{"compound": "interstitial H at the coincidence interface of B20 CoSi(001) with O-terminated α-quartz SiO2(0001)", "system": "A = 1.54 nm² per solute, coincidence lattice of 8:7 surface meshes, azimuthal rotation 0°, SiO2 strained by 2.9% and 1.8%", "method": "r²SCAN", "remark": "not checked against measurements; an idealized interface, with no sites tried inside the SiO2; the partner has distorted; r2SCAN probably overstates its magnetism; the host has moments that may be an artifact; the interface was relaxed in a higher electronic state; the conductor would break within itself first; the fracture surfaces are metastable; the bare oxygen-rich face may have a lower form", "free-surface segregation energy from an interstitial site in bulk CoSi (negative if bound) (solute on the CoSi fracture surface) [eV]": -1.64}